| formula | space group | system | theory | VBM depth below vacuum [eV] |
|---|---|---|---|---|
| (010) monoclinic double perovskite NbInSr2O6 surface | - | top layer O, then O, from the bulk band edges | DFT-r2SCAN | 6.98 |
| LiInW2O8 | C2/c | (130) surface, ending in O (out of LiO) over half a plane of O, half a plane of In2W2O2, O, half a plane of O, O, O, Li (out of LiO) and WO, from the bulk band edges | DFT-HSE06 | 9.38 |
| α′H-Ca2SiO4 | Pnma | (010) surface, ending in half a plane of Ca over O, from the bulk band edges | DFT-HSE06 | 5.97 |
| (103) α-PbO surface | - | top layer Pb, then O, from the bulk band edges | r2SCAN+rVV10 | 4.72 |